Calculated properties

interstitial H near SiO2 on the (0001) and (000-1) faces of 4H-SiC, 4.6 Å into the 4H-SiC from interface 1, the Si face, (0001), of 4H-SiC against SiO2, bonded to 1 C + 1 Si at charge +1, bonded to 3 Si at charge -1 | hybrid DFT (HSE06) (remark: one site in one model; this method missed its lab check) | isotropic Si-29 hyperfine coupling constant of the atom with the largest spin density, charge state 0: -143.3 MHz
an O vacancy near the interface of SiO2 on Si(111), 5.6 Å into the amorphous SiO2 from interface 2, at a site bonded to 2 Si | hybrid DFT (HSE06) (remark: one site in one model; this method missed its lab check) | isotropic Si-29 hyperfine coupling constant of the atom with the largest spin density, charge state +1: -1042.0 MHz
V_O near the interfaces of a HfO2/SiO2 bilayer on Si(001), 2.2 Å into the amorphous SiO2 from interface 1, the upper (001) face of Si against SiO2, at a site bonded to 2 Si | hybrid DFT (HSE06) (remark: one site in one model; this method missed its lab check) | isotropic Si-29 hyperfine coupling constant of the atom with the largest spin density, charge state +1: -1273.5 MHz
V_Si near the interface of Si0.75Ge0.25 grown pseudomorphically on Si(001), 7.6 Å into the Si0.75Ge0.25 from interface 1, at a site bonded to 1 Ge + 3 Si | hybrid DFT (HSE06) (remark: one site in one model; this method missed its lab check) | isotropic Si-29 hyperfine coupling constant of the atom with the largest spin density, charge state +1: -254.6 MHz
near-interface Ge vacancy in SiO2/Si0.75Ge0.25(001) (Si0.75Ge0.25 pseudomorphic to Si), 7.7 Å into the Si0.75Ge0.25 from interface 1, at a site bonded to 1 Ge + 3 Si | hybrid DFT (HSE06) (remark: one site in one model; this method missed its lab check) | isotropic Si-29 hyperfine coupling constant of the atom with the largest spin density, charge state -1: -279.2 MHz
O vacancy with added H near the amorphous Al2O3/amorphous SiO2 interface, 0.6 Å into the amorphous Al2O3 from interface 1 | hybrid DFT (HSE06) (remark: one site in one model; the passivant doesn't stay bonded at the defect; its depth differs with its charge; this method missed its lab check) | isotropic Si-29 hyperfine coupling constant of the atom with the largest spin density, charge state +2: -1066.9 MHz
O-decorated N vacancy close to the interface of Si3N4 on Si(001), 0.1 Å into the Si from interface 1 | hybrid DFT (HSE06) (remark: one site in one model; this method missed its lab check) | isotropic Si-29 hyperfine coupling constant of the atom with the largest spin density, charge state 0: -237.9 MHz
an N vacancy near the interface of SiO2 on Si3N4, 0.7 Å into the amorphous Si3N4 from interface 1, at a site bonded to 3 Si | hybrid DFT (HSE06) (remark: one site in one model; this method missed its lab check) | isotropic Si-29 hyperfine coupling constant of the atom with the largest spin density, charge state 0: -894.5 MHz
interstitial H near the interface of pseudomorphic Si0.5Ge0.5 on Si(001), 4.2 Å into the Si0.5Ge0.5 from interface 1, bonded to 2 Si at charge +1, bonded to 1 Si at charge -1 | hybrid DFT (HSE06) (remark: one site in one model; this method missed its lab check) | isotropic Si-29 hyperfine coupling constant of the atom with the largest spin density, charge state 0: -120.5 MHz
V_O near the interfaces of a ZrO2/SiO2 bilayer on Si(001), 2.2 Å into the amorphous SiO2 from interface 1, the upper (001) face of Si against SiO2, at a site bonded to 2 Si | hybrid DFT (HSE06) (remark: one site in one model; this method missed its lab check) | isotropic Si-29 hyperfine coupling constant of the atom with the largest spin density, charge state +1: -1262.5 MHz
oxygen vacancy near the Si4O5N2/Si(001) interface, 4.7 Å into the amorphous Si4O5N2 from interface 1, at a site bonded to 2 Si | hybrid DFT (HSE06) (remark: one site in one model; the defect moves or rebonds away from this site; this method missed its lab check) | isotropic Si-29 hyperfine coupling constant of the atom with the largest spin density, charge state +1: -1157.4 MHz
Si dangling bond backed by two Si and one Ge near the interface of the HfO2/SiO2 stack on Si0.5Ge0.5(001) strained to Si, 0.6 Å into the Si0.5Ge0.5 from interface 1, the upper (001) face of Si0.5Ge0.5 against SiO2 | hybrid DFT (HSE06) (remark: one site in one model; this method missed its lab check) | isotropic Si-29 hyperfine coupling constant of the atom with the largest spin density, charge state 0: -283.2 MHz
interstitial H near the interface of amorphous HfO2 on amorphous SiO2, 2.5 Å into the amorphous SiO2 from interface 2, bonded to 1 O at charge +1, bonded to 1 Si at charge -1 | hybrid DFT (HSE06) (remark: one site in one model; the H stays a proton, with its electrons on the stack's own atoms; this method missed its lab check) | isotropic Si-29 hyperfine coupling constant of the atom with the largest spin density, charge state 0: -1190.2 MHz
an N vacancy near the interface of Si3N4 on the polar faces of Al0.25Ga0.75N, 1.8 Å into the amorphous Si3N4 from interface 2, the N face, (000-1), of Al0.25Ga0.75N against Si3N4, at a site bonded to 3 Si | hybrid DFT (HSE06) (remark: one site in one model; this method missed its lab check) | isotropic Si-29 hyperfine coupling constant of the atom with the largest spin density, charge state +2: -860.0 MHz
an O vacancy near the interface of SiO2 on GaN(1-100), 4.3 Å into the amorphous SiO2 from interface 2, at a site bonded to 2 Si | hybrid DFT (HSE06) (remark: one site in one model; this method missed its lab check) | isotropic Si-29 hyperfine coupling constant of the atom with the largest spin density, charge state +1: -1135.9 MHz